DFT results

BaMgS2 (P4/mmm)
functional: DFT-PBE
remark: doubtful: the cell and its end members may not have kept one structure
mixing energy relative to MgS and BaS in the Fm-3m structure: 353.3 meV per atom